When Si2H2Cl4 (space group P21/c) (at 6 GPa) is calculated with HISS, the calculated direct band gap is 6.155 eV.

We ran HSE06 on Li2MoTe4 (space group I-42m) (at 2 GPa) and found that its calculated direct band gap is 0.995 eV.

We ran GLLB-SC on C4H4Cl2HgN2 (space group C2/c) and found that its calculated direct band gap is 4.132 eV.

When ordered Sc0.6In0.2Al0.2N (space group R3m) (at 6 GPa) is calculated with LDA, the calculated direct band gap is 1.487 eV.

When Sr3In2O6 (space group I4/mmm) is calculated with DD-PBE0, the calculated direct band gap is 3.588 eV.

When CsSnBr3 (space group P4/mbm) (+3% biaxial strain in the (001) plane, other dimensions held) is calculated with PBEsol, the calculated direct band gap is 0.650 eV.

When LiAlS2 (space group R-3m) is calculated with HSE06, the calculated direct band gap is 3.448 eV.

We ran HSE06 on K2PbMo2O8 (space group R-3m) (on the lattice of Tl2PbMo2O8) and found that its calculated direct band gap is 4.698 eV.

We ran AM05 on double perovskite Sr2AlNbO6 (+2.25% biaxial strain in the (111) plane, other dimensions held) and found that its calculated direct band gap is 2.858 eV.

We ran PBE0-1/3 on ordered ZrSnS2.5Se1.5 (space group P3m1) and found that its calculated direct band gap is 3.287 eV.

We ran HSE06 on akimotoite (MgSiO3) (space group R-3) and found that its calculated direct band gap is 8.309 eV and its median optical excitation energy is 15.62 eV. When MgSiO3 (enstatite, Pbca) is measured, the band gap is 8.8 eV (300 K, normal-incidence specular reflectance).

We ran HSE06 on In2AlP2As (space group Cm) and found that its calculated direct band gap is 1.701 eV.